Rh_4 on NH-terminated TiN(111), NH filling every site of the next N layer, no reaction with the surface by RPBE (remark: the same calculation in r2SCAN+rVV10 missed its lab check; rests on an intact structure that is metastable against reacting with the surface; an idealized termination; the flat form isn't level) → energy of the heaped or upright form less the flat-lying form -2.64 eV
a 4-atom Mg cluster on bare α-Al2O3(0001), unreacted with the surface by HSE06+D3(BJ)//r2SCAN+rVV10 (remark: the same calculation in r2SCAN+rVV10 missed its lab check; the flat form isn't level) → energy of the heaped or upright form less the flat-lying form 0.01 eV